Calculated properties

1. zinc-blende boron monophosphide (F4̄3m), indium dopant on a boron site (In_B): DFT-r2SCAN Bader charge of the In atom in charge state 0 0.80 e
2. gas-phase ligand exchange Pt(MeCp)(CH3)3 + Si2H6 → PtH(MeCp)(CH3)2 + CH3SiH2SiH3: ωB97X-D3(BJ) newly formed Pt–H bond distance in product 1 1.54 Å, Mayer bond order of the new Pt-H bond in the first product 0.87, Hirshfeld partial charge on the Pt atom of the first product 0.41 e, length of the new silicon–carbon bond in the second reaction product 1.88 Å, Mayer bond order of the second product's new silicon–carbon bond 1.11, Hirshfeld (stockholder) charge on the reaction-centre Si of the second product 0.23 e
3. [VO₂(H₂O)₄]⁺ + H⁺ + e⁻ = [VO(OH)(H₂O)₄]⁺ (aqueous): PBE0-D3(BJ)/SMD//B3LYP-D4 with 12 explicit outer waters (remark: the method's mean absolute error on like measurements is 0.19 V) E°_red (vs. SHE) 0.99 V
4. Hg₂K (Imma), r2SCAN structure, axes a < b < c: LAK areal ballistic conductance for transport normal to the (001) plane 0.377 ×10¹⁵ S/m², areal ballistic conductance for transport normal to the (100) plane 0.410 ×10¹⁵ S/m², areal ballistic conductance for transport normal to the (010) plane 0.452 ×10¹⁵ S/m², areal ballistic conductance for transport normal to the (110) plane 0.424 ×10¹⁵ S/m², areal ballistic conductance for transport normal to the (101) plane 0.394 ×10¹⁵ S/m², areal ballistic conductance for transport normal to the (011) plane 0.401 ×10¹⁵ S/m²
5. Hf₀.₅Zr₀.₅O₂ in the tetragonal P42/nmc structure with Al replacing 6.25% of the cations, charge-balanced by vacancies on 1.56% of the O sites, clamped to the polar phase's (111) plane at 0% biaxial strain, in its own lowest orientation, one quasi-random Hf15Zr15Al2O63 cell: HSE06 on r2SCAN+rVV10 geometries (remark: not checked against measurements; the tetragonal cell is distorted, and is tetragonal only on average) E_HOMO − E_HOMO(polar Pca2_1 film), anion-aligned -0.12 eV, conduction band minimum relative to that of the polar Pca21 film (aligned at the anions) 0.39 eV
6. InAs (F-43m) at 6.25% B occupancy of the In site (1.1×10²¹ B atoms per cm³), periodic array of neutral dopants, at the undoped r2SCAN+rVV10 lattice, no spin-orbit coupling: DFT-r2SCAN (remark: not checked against measurements; the doped cell's gap is inverted; the doped cell is a semimetal) Ω_cell × rms electron–dopant matrix element Mkk′ for k and k′ 1.03 Å⁻¹ apart at 1.19 eV from the band edge 53 eV Å³
7. two-atom system of uncharged Si and Ru in free space, lowest electronic state found, classical scattering by the repulsive part of the potential, by centre-of-mass energy: scalar-relativistic r2SCAN (remark: not checked against measurements) transport cross section at 100 eV 3.59 Å², transport cross section at 300 eV 2.24 Å², transport cross section at 1000 eV 1.12 Å², transport cross section at 3000 eV 0.538 Å²
8. InGaZnO₄ quenched into the amorphous state at 270 K ps⁻¹, O atom (bonded to 2 In and 1 Ga; 3.82 Å from the defect) at an O vacancy holding one H (charge +1; as H on metal; the missing O was bonded to 2 In and 2 Zn; nearest metals Zn at 2.0 Å, Zn at 2.0 Å, In at 2.1 Å, Zn at 3.2 Å and Ga at 3.3 Å): HSE06 on r2SCAN geometries (remark: such values missed their lab check; a learned potential made the glass; includes a lasting rearrangement of the glass) ¹⁷O quadrupolar coupling constant C_Q 5.39 MHz
9. a single Ti adatom on bare TiN(100): transition-state theory on r2SCAN+rVV10 (remark: this method missed its lab check on barriers; the program warned about an electronic state) per-path rate constant for hopping in the lowest-barrier direction at 25 °C 700000 s⁻¹, per-path rate constant for hopping in the lowest-barrier direction at 100 °C 1.4e+07 s⁻¹, per-path rate constant for hopping in the lowest-barrier direction at 250 °C 4.2e+08 s⁻¹, per-path rate constant for hopping in the lowest-barrier direction at 400 °C 2.8e+09 s⁻¹
10. bare Ru(0001) slab, C atom (bonded to 3 H and Si; one of 3 alike) of intact adsorbed SiMe3(NMe2), coverage 0.99 per nm²: r2SCAN ΔSCF on r2SCAN+rVV10 geometries (remark: not checked against measurements; the hole is probably overscreened in this small cell; a charge-transfer final state, so the main line may lie higher) shift in carbon 1s binding energy, after adding the work function of the surface without adsorbate, from that of C bonded to 3 H and one Si in N,N-dimethyltrimethylsilylamine vapour 0.56 eV, final-state component of the C 1s CLS vs C bonded to 3 H and Si in Me3SiNMe2(g), with the adsorbate-free surface work function Φ added -1.34 eV
11. cluster of 6 Cu atoms on the clean rutile TiO₂(110) surface, unreacted with the surface: rev-vdW-DF2 (remark: the same calculation in r2SCAN+rVV10 missed its lab check; depends on the slab's thickness) energy of the heaped or upright form less the flat-lying form -0.18 eV
12. CF adsorption complex on clean Co(0001), coverage 1.19 per nm², intact: r2SCAN+rVV10 shortest C(adsorbate)-Co(surface) bond length 1.87 Å, maximum adsorption-induced C–F bond length change 0.041 Å
13. the gas-phase dissociative ionization e⁻ + NtBu → (CH3)2CN + CH3⁺ + 2 e⁻, parent molecule: tert-butylnitrene: r2SCAN-D4//ωB97X-D3(BJ) (remark: not checked against measurements) thermodynamic threshold (T = 0 K) 10.76 eV
14. amorphous Al₂O₃ with a surface OH density of 7.2 nm⁻², surface O atom (bonded to H and Al, and to In of the adsorbate; level with the adsorbate-free surface's top heavy atom) beside intact adsorbed InMe3, coverage 0.90 per nm²: r2SCAN on r2SCAN+rVV10 geometries (remark: one small patch, and a learned potential made the glass; the surface is metastable, as it has a lower form; at best metastable, as a reacted form is lower; a bond of the surface opens) atoms-in-molecules (AIM) charge on O in the ground state -1.40 e, Bader charge of O with the core hole (hole charge included) -0.84 e
15. amorphous InGa₃Zn₂O₈ capped with amorphous HfO₂, Ga atom (bonded to 5 O at 1.89 to 2.03 Å; 0.2 Å into the amorphous InGa3Zn2O8 from the interface) in a stack: DFT-HSE06 (remark: one small model of the interface) q_Ga (IAO, ground state) 1.06 e
16. amorphous indium gallium zinc oxide with an atomic ratio of In:Ga:Zn = 3:2:1, O atom (bonded to 1 In and 2 Ga; 3.12 Å from the defect) at interstitial H (charge -1; as a hydroxyl; nearest metals Zn at 2.3 Å, In at 2.5 Å, Ga at 2.6 Å, In at 2.8 Å and In at 3.4 Å): DFT-r2SCAN (remark: not checked against measurements; a learned potential made the glass; it may ionize in a larger cell; metals trap two of the electrons, and in HSE06 such forms are almost never as stable as charge +1; without the cell's charged background, about 0.2 eV higher per unit of positive charge; with the core hole its sign may differ) O 1s binding energy shift without final-state effects, relative to the O average in the defect-free film -0.46 eV, initial-state ΔBE(O 1s) vs. the same atom without the defect 0.01 eV
17. elemental tantalum (Im3̄m), unsupported (110) film with a thickness of 0.7 nm, made, 3 atomic layers: PBEsol on rescaled r2SCAN geometries (remark: not checked against measurements) excess energy with respect to bulk at 0 K 0.826 eV per atom, excess energy per unit nominal surface area at 0 K 2.61 J m-2
18. the reaction CH3* → CH2* + H* on Mo(110) precovered with 7.1 CH3 per nm², 1.12 nm² cell: harmonic transition-state theory on optB88-vdW//rev-vdW-DF2 (remark: the same calculation in rev-vdW-DF2 missed its lab check on clean surfaces' barriers; the layer rearranges into a higher form than its reference, and a lower one may exist) log₁₀(k_−1/s⁻¹), reverse step, per site with θ = 1 for each reacting adsorbate, T = 300 °C 5.1
19. alpha-aluminium trifluoride (R3̄c), interstitial chlorine atom (Clᵢ): DD-RSH-CAM (remark: a lower state may be missing; the host's gap may be too wide; this method missed its lab check) E(0/+) - E_VBM 5.70 eV, E_CBM - E(0/+) 9.81 eV
20. gas-phase reaction GeCl2(NCMe) → GeCl2 + MeCN, NCMe: acetonitrile: ωB97M-V//PBE0-D3(BJ) (remark: not checked against measurements) enthalpy of bond dissociation at 298 K 42.8 kJ/mol, ΔrG (298 K, 1 bar) 8 kJ/mol, ΔrG (500 K, 1 bar) -19 kJ/mol, ΔrG (700 K, 1 bar) -45 kJ/mol
21. amorphous SiO₂ with a methylated surface, used as a model of SiOCH, having 2.8 Si-CH₃ and 1.4 OH per square nanometer, bis(2,4-dimethylpentadienyl)ruthenium adsorbed, 1.45 nm² cell: rev-vdW-DF2//r2SCAN+rVV10 (remark: not checked against measurements; one patch of a glass that a learned potential made; the slab may have a lower form) molecular ΔE_ads (negative for binding) -0.78 eV
22. gas-phase dissociation InEtCl2⁻ → InCl2⁻ + C2H5: ωB97M-V//ωB97X-D3(BJ) (remark: not checked against measurements) fragmentation energy at 0 K 0.81 eV
23. a 3-atom Mo cluster on bare MgO(100), lowest form found, unreacted with the surface: DFT-PBEsol (remark: the same calculation in r2SCAN+rVV10 missed its lab check) cluster binding energy per atom vs. separated adatoms on the surface (positive = bound) 2.81 eV, adatom detachment energy (one atom, final state an isolated adatom) 3.60 eV, per-atom energy with the bulk metal as zero 3.72 eV, binding energy per atom relative to free atoms (positive = bound) 3.40 eV
24. bare (101̄0) face of AlN, C atom (bonded to 3 H and Si; one of 3 alike) of intact adsorbed SiMe3(NMe2), coverage 1.08 per nm²: r2SCAN on r2SCAN+rVV10 geometries (remark: at best metastable, as a reacted form is lower) atoms-in-molecules (AIM) charge on C in the ground state -0.87 e, Bader charge of C with the core hole (hole charge included) -1.41 e, number of electrons gained by the adsorbate on core-hole formation from Bader analysis, which overestimates the charge transfer 0.12, difference between the highest and lowest initial-state C 1s shifts of like atoms 0.33 eV
25. gaseous InMe(NiPr2)⁺, cation of: (diisopropylamido)(methyl)indium: ωB97M-V//ωB97X-D3(BJ) 2S+1 (ground state) 1
26. HfF₃⁺ + OH + 2e⁻ channel in electron ionization of gas-phase HfF₃(OH): ωB97M-V//ωB97X-D3(BJ) (remark: not checked against measurements) thermodynamic threshold (T = 0 K) 13.80 eV
27. In₉La₁₁Ni₄ (Cmmm), r2SCAN structure, axes c < a < b: DFT-HSE06 areal ballistic conductance for transport normal to the (001) plane 0.331 ×10¹⁵ S/m², areal ballistic conductance for transport normal to the (100) plane 0.129 ×10¹⁵ S/m², areal ballistic conductance for transport normal to the (010) plane 0.143 ×10¹⁵ S/m², areal ballistic conductance for transport normal to the (110) plane 0.138 ×10¹⁵ S/m², areal ballistic conductance for transport normal to the (101) plane 0.324 ×10¹⁵ S/m², areal ballistic conductance for transport normal to the (011) plane 0.329 ×10¹⁵ S/m²
28. W(110) (clean surface), HfCl4 adsorbed on a full inhibitor layer of C6H6 (bound by C6H6 → C6H5* + ½ H2; 2.7 per nm²), less one molecule per cell,, 1.48 nm² cell: transition-state theory on optB88-vdW//r2SCAN+rVV10 (remark: not checked against measurements; with estimated vibrations) activation energy of non-dissociative desorption at 250 °C (Arrhenius) 2.48 eV, log10 of the first-order rate constant for molecular desorption in s⁻¹ at 150 °C -11.2, log10 of the first-order rate constant for molecular desorption in s⁻¹ at 250 °C -5.5, log10 of the first-order rate constant for molecular desorption in s⁻¹ at 350 °C -1.7
29. yttrium and titanium co-doped monoclinic ZrO₂ (P21/c) on 6.25% and 3.12% of cation sites respectively, with 1.56% of O sites vacant for charge compensation, stress-free, one quasi-random Zr29Y2TiO63 cell: DFT-PBEsol (remark: not checked against measurements) energy relative to the polar o-phase (Pca2_1) -48.8 meV per formula unit
30. β-Ga₂O₃(010) slab with a fluorinated surface holding 11.6 F per nm², ligand transfer F* + SiCl4 → Cl* + SiFCl3, which hands Cl to a top Ga atom (originally bonded to 3 F and 2 O; already with 2 Cl in place of as many F), 1.37 nm² cell: HSE06-D3(BJ)//r2SCAN+rVV10 (remark: r2SCAN+rVV10 missed its lab check on barriers; other bonds change too; the surface is metastable, as it has a lower form) activation energy of the reverse reaction, measured from the adsorbed products 2.43 eV
31. ruthenium monoaluminide (Pm3̄m), randomly distributed N interstitials, 6.1 per 100 lattice sites, atoms at rest, averaged over directions: LDA + Kubo-Greenwood on PBEsol geometries (remark: not checked against measurements) residual resistivity ρ0 28.6 μΩ cm, specific residual resistivity of the defects ρ0/c 4.7 μΩ cm per % of sites
32. amorphous indium gallium zinc oxide with an atomic ratio of In:Ga:Zn = 5:1:6, Ga atom (neighbours O at 1.87, 1.89 and 1.91 Å; nearest metal Zn at 3.18 Å; 1.8 Å from the defect) with the most spin in its sphere at an O vacancy (charge +1; the missing O was bonded to 1 In, 1 Ga and 1 Zn; nearest metals Ga at 1.8 Å, Zn at 2.1 Å, In at 2.4 Å, Zn at 3.3 Å and Zn at 3.8 Å): LAK on r2SCAN geometries (remark: not checked against measurements; a learned potential made the glass; it may ionize in a larger cell; the isotropic part lacks core polarization; this form is never the stable one in HSE06) isotropic hyperfine coupling a_iso of gallium-69 2428 MHz, ⁶⁹Ga hyperfine tensor eigenvalue closest to zero 2360 MHz, intermediate-magnitude ⁶⁹Ga A-tensor principal component 2362 MHz, gallium-69 principal hyperfine parameter A of largest magnitude 2563 MHz